clean Mo(110) surface versus an a-SiO2 surface with 4.1 OH groups per nm², initial uptake of HfCl4 after the inhibitor acetic acid (100 Pa; a layer with a one-molecule gap in each cell wherever it stays), precursor pressure of 10 Pa / transition-state theory on optB88-vdW//r2SCAN+rVV10 (no better than guessing on published processes) (remark: r2SCAN+rVV10 missed its lab check on sticking probabilities; first steps on ideal surfaces, not a film's selectivity; one patch of a glass that a learned potential made; the slab has a lower form; this approach missed its lab check on selectivity; uptake on SiO2 may be too low) / lg of the substrate-to-substrate uptake rate ratio, Mo(110) divided by SiO2, T = 150 °C 0.0